Calculated properties

compound, space group, measured, theory, remark, compression modulus [GPa]
Zr3Si3N8, P31c, -, PET-OMAD-S (machine-learned potential), -, 154
CoCu, P4/nmm, -, PBE, -, 162
BaCd3Te4, Pm-3m, -, MACE-MPA-0 (machine-learned potential), -, 35
In3Li5O4, C2/m, -, MACE-MPA-0 (machine-learned potential), doubtful: it relaxed to a cell whose proportions differ from the given one's by over 8%, 52
B2 PtAl, Pm-3m, -, PBE, -, 186
Al3Ag, Pm-3m, -, PBEsol, -, 91
BAlAsSb, P3m1, -, PBE, -, 77
GaBP2, Ima2, -, PET-MAD-S 1.6 (machine-learned potential), -, 114
PbSi5C5Sn, P3, -, PET-OMat-S (machine-learned potential), -, 141
Co, Fd-3m, "Co (hcp, P63/mmc): bulk modulus 196 GPa (extrapolated to 0 K)", PBEsol, -, 222
Zr2Nb2CrC5, R-3m, -, PET-OMat-S (machine-learned potential), -, 245
TlAlPAs, Pmn21, -, PBEsol, -, 63